First-principles data

Within r2SCAN, Ti_Si at the C-core 90° Shockley partial in the basal plane of hexagonal silicon carbide (SiC) in P6₃mc (4H polytype, Burgers vector 1/3⟨1-100⟩, line along ⟨11-20⟩, glide plane (0001), core structure: glide set, with the single-period reconstruction, one defect per 12.3 Å of line) is found to have a nearest-neighbor distance of Ti at the dislocation core, charge state 0 of 1.93 angstrom, a Löwdin charge on Ti at the dislocation core in charge state 0 of 1.12 e, a separation between the most favourable binding site and the centre of the dislocation core in charge state 0 of 1.6 angstrom and a ΔV/V (Voronoi) of its most favorable site in the clean core (q = 0) of 2.7 %.
MoCl5 adsorbed on a full inhibitor layer of butanoic acid (bound by nPrCOOH + NH2* → C4H7O2* + NH3; 4.3 per nm²) on a-Si₃N₄ with 4.3 NH₂/nm² and 4.3 NH/nm² (surface cell area 1.16 nm²) was studied in r²SCAN+rVV10 (remark: not checked against measurements; its electronic state is in doubt; one patch of a glass that a learned potential made; the slab has a lower form), where its adsorption energy of the intact molecule, negative when bound equals -0.66 eV.
Within PBEsol ΔSCF on r²SCAN+rVV10 geometries, a C atom (bonded to H and 2 C, and to Al of the surface) of intact adsorbed pyrrole on clean (0001)-oriented α-Al₂O₃ surface (adsorbed at a surface density of 0.73 × 10¹⁴ per cm²) (remark: not checked against measurements) is found to have a core-level C 1s binding-energy shift (relative to C bonded to H and 2 C in gaseous pyrrole) of 0.37 eV.
a freestanding (0001)-oriented film of wurtzite GaN (P63mc, 2 cation layers thick) (2×2 periodicity, ion pairs adsorbed at 3 per 35 Å², OH⁻ on the positive side and H⁺ on the negative side) was studied in PBEsol on r²SCAN+rVV10 geometries (remark: not checked against measurements; rough, as the bare film leaves this phase), where its reaction energy ΔE per +/− charge pair deposited on the surfaces of the adsorbate-free slab, with H₂O as reactant (negative if downhill) equals -1.615 eV.
Within rev-vdW-DF2//r²SCAN+rVV10, MoOCl₄/a-SiO₂ with 4.1 surface OH groups per nm² (non-dissociative adsorption, θ = 0.69 nm⁻²) (remark: the same calculation in r2SCAN+rVV10 missed its lab check; one small patch, and a learned potential made the glass; the surface is metastable, as it has a lower form) is found to have an adsorption energy E_ads (negative = exothermic) of -0.78 eV.
the gas-phase reaction SiF3Cl → SiF3 + Cl was studied in CCSD(T)//PBE0-D3(BJ), where its bond dissociation energy at 298 K (as an enthalpy) equals 488.2 kJ mol⁻¹.
Within LAK + Boltzmann transport with a constant mean free path, Sc3TlC in Pm-3m (r2SCAN structure) (remark: the same calculation in r2SCAN missed its lab check; its Fermi surface is small, so slight doping could change this greatly) is found to have an ordinary Hall effect (OHE) coefficient at 295 K (weak field, negative for electrons) of -185 ×10⁻¹⁰ m³/C.
The reaction H2(g) + Br* → H* + HBr(g) (exchange with a surface group; the two bonds swap partners) at a surface Ge atom on Br-covered Ge(001)-2×1 (2.56 nm² cell) was studied in r²SCAN+rVV10, where its formed H-Ge bond length in the final state (FS) equals 1.53 angstrom.
Cobalt replacing magnesium in B1 magnesia was studied in r2SCAN, where its Co local moment for q = -1 (PAW sphere) equals 1.90 μ_B.
luberoite (Pt₅Se₄) (structure optimized with r2SCAN, axes chosen so that c > a > b) was studied in HSE06 + Boltzmann transport with a constant mean free path (remark: the same calculation in r2SCAN missed its lab check), where its 1/(e·abs(mean RH)) at 295 K equals 4.18 ×10²² cm⁻³ and its μH/λ at 295 K (mean free path λ in nm) equals 0.609 cm2/V·s.
an antipolar Pbca HfO₂ (211) slab in vacuum (5 cation layers) (clean surfaces, biaxial strain ε = -1.5%, indices of the 10.0 × 5.2 × 5.0 Å bulk cell) was studied in LDA on r²SCAN+rVV10 geometries (remark: not checked against measurements), where its surface energy (mean of both faces, relative to the equally strained crystal) equals 1.48 J/m², its relative energy (unstrained monoclinic P21/c bulk taken as zero) equals 430.0 meV per cation, its bulk energy change from the unstrained monoclinic (P21/c) phase to the parent crystal at the slab's strain equals 29.9 meV per cation and its magnitude of the vacuum potential step across the slab equals 0.00 eV.
interstitial H in amorphous In-Ga-Zn-O with an In:Ga:Zn atomic ratio of 2:3:1 (EF = E_CBM, μ = ½E(H₂)) was studied in DD-PBE0 (remark: a learned potential made the glass; not checked against measurements), where its standard deviation among samples of the formation energy at the energetically most favorable site, charge +1 equals 0.18 eV and its σ(E_f) across samples (lowest-energy site, q = -1, only the hydride for q = -1) equals 0.20 eV.
Within r²SCAN+rVV10, Ca-Si co-doped wurtzite AlN with 8.33% Ca and 8.33% Si on the cation sites (film orientation (0001), biaxial strain -2%, one Al₄₀Ca₄Si₄N₄₈ SQS, switching path: uniform, via layered hexagonal) is found to have an average anion displacement relative to the cations of 1.267 angstrom and an average dynamical charge per anion along the switching path of -2.93 e.
Within r²SCAN+rVV10, AlN (wurtzite), Y content 41.7% of cation sites (σ = 0, single SQS configuration, Al₂₈Y₂₀N₄₈) is found to have a mean atomic charge of Al from Bader analysis of 2.48 e, a mean atomic charge of Y from Bader analysis of 1.96 e and a mean atomic charge of N from Bader analysis of -2.26 e.
Within r²SCAN+rVV10, tetragonal HfO₂ (P42/nmc) with Si on 6.25% of cation sites in a layer-by-layer filling of adjacent cation planes normal to the polar phase's c axis (no applied stress or strain, modeled with a Hf₃₀Si₂O₆₄ cell) (remark: the tetragonal cell is distorted, and is tetragonal only on average) is found to have a mean atomic charge of Si from Bader analysis of 3.31 e, a mean atomic charge of Hf from Bader analysis of 2.74 e and a mean atomic charge of O from Bader analysis of -1.39 e.
Within r²SCAN+rVV10 with HSE06 band edges, Ru on Ge's site in α-GeSe in Pnma (in the growth that favours it most, with chemical potentials relative to the elements of -0.87 eV for Ru and 0 eV for Ge) (remark: not checked against measurements) is found to have a defect formation energy at the valence band maximum (q = 0) of 1.88 eV, a defect formation energy at the valence band maximum (q = -1) of 2.77 eV, a defect formation energy at the valence band maximum (q = -2) of 3.78 eV and a formation energy for EF in the middle of the band gap of 1.88 eV.